DFT results

Formula & Space group & Method & Result \\
\hline
AlInB2N4 & Cm & r2SCAN & mean Al–neighbor distance (4 nearest neighbors) 1.878 Å; mean In–neighbor distance (4 nearest neighbors) 2.181 Å \\
GaAlP2 & Pm & PBEsol & mean Al–neighbor distance (4 nearest neighbors) 2.364 Å \\
Al3GaO6 & Cm & PBEsol & mean Al–neighbor distance (4 nearest neighbors) 1.857 Å; mean Ga–neighbor distance (4 nearest neighbors) 1.831 Å \\
Al2InGaAs2Sb2 & Pmm2 & PBEsol & mean Al–neighbor distance (4 nearest neighbors) 2.574 Å \\
In2AlGaAs3Sb & Pmm2 & PBEsol & mean Al–neighbor distance (4 nearest neighbors) 2.498 Å \\
Ga2Sc3AlB2N8 & C2 & PBE & mean Al–neighbor distance (4 nearest neighbors) 1.915 Å; mean Sc–neighbor distance (4 nearest neighbors) 2.127 Å \\
Ga4ScAlAs6 & Cm & PBE & mean Al–neighbor distance (4 nearest neighbors) 2.484 Å; mean Sc–neighbor distance (4 nearest neighbors) 2.618 Å \\
Li3Al2GaS6 & C2 & PBE+D3(BJ) & mean Al–neighbor distance (4 nearest neighbors) 2.310 Å; mean Ga–neighbor distance (4 nearest neighbors) 2.352 Å \\
In4Al2Se3S3 & Cm & PBE+D3(BJ) & mean Al–neighbor distance (4 nearest neighbors) 2.495 Å \\
Mg2AlInP2O10 & P21 & PBEsol & mean Al–neighbor distance (4 nearest neighbors) 1.761 Å; mean In–neighbor distance (4 nearest neighbors) 2.022 Å \\
Al3InSe4 & P1 & r2SCAN+D3(BJ) & mean Al–neighbor distance (4 nearest neighbors) 2.498 Å \\
Al4PAs2Sb & Cm & PBEsol & mean Al–neighbor distance (4 nearest neighbors) 2.489 Å \\
CdAlGaS4 & C2 & r2SCAN & mean Al–neighbor distance (4 nearest neighbors) 2.256 Å \\
InAlP2 & Cm & PBE & mean Al–neighbor distance (4 nearest neighbors) 2.399 Å \\
InAl3As3Sb & Cm & r2SCAN & mean Al–neighbor distance (4 nearest neighbors) 2.532 Å \\
Ga3AlN4 & Cm & r2SCAN & mean Al–neighbor distance (4 nearest neighbors) 1.901 Å \\